First-principles data

Within DD-PBE0 on HSE06 geometries, interstitial O in monoclinic HfO2 [P21/c] (charge +1, spin 1/2, about C1 symmetry, nucleus: O with 1 O at 1.38 Å and 3 Hf at 2.17 to 2.77 Å, part of the defect and with the most spin) is found to have an isotropic hyperfine parameter a for ¹⁷O of -39.8 MHz, an electron–nuclear dipolar coupling constant T for ¹⁷O (A∥ = A_iso + 2T) of -101 MHz and a local spin population from Voronoi analysis of 0.540 electrons.
Within r2SCAN+rVV10, a C atom (in C6H6N; bonded to H and 2 C, and to Mo of the surface; C-C 1.43 to 1.46 Å, C-surface Mo 2.25 Å; one of 2 alike) of the adsorbed product of the step aniline → NHPh* + H* (aniline dissociates at a bond to H) on Mo(110) (clean surface) (surface coverage 0.89 nm⁻²) (remark: the product may have lower forms) is found to have a C-H bond distance of 1.08 Å and a Δz above the uppermost heavy atom of the adsorbate-free surface of 2.3 Å.
Within r2SCAN on r2SCAN+rVV10 geometries, one Kr atom in amorphous SiO2 with one OH group to six Si (modelled as Si36O75H6) (at one cell's bottleneck, in a ring of 12 Si and 12 O atoms, centred 2.28 Å from the nearest atom of the undisturbed glass, closest contact Kr to O 2.83 Å) (remark: not checked against measurements; the glass is a bond-switching model) is found to have an overall permeation barrier along the optimal minimum-energy path (MEP) through the glass, referenced to the isolated gas species of 0.91 eV and an Ea for diffusion (highest transition state on the easiest route through the glass vs. the most stable site) of 1.03 eV.
gaseous Ge(O)H2 (name: dihydridooxogermanium) was studied in binary-encounter-Bethe (BEB) theory on Hartree-Fock orbitals with an ωB97M-V threshold (remark: not checked against measurements), where its electron-impact total ionization cross section (TICS) at 100 eV equals 5.79 Å², its electron-impact total ionization cross section (TICS) at 200 eV equals 4.57 Å², its electron-impact total ionization cross section (TICS) at 500 eV equals 2.67 Å² and its electron-impact total ionization cross section (TICS) at 1000 eV equals 1.62 Å².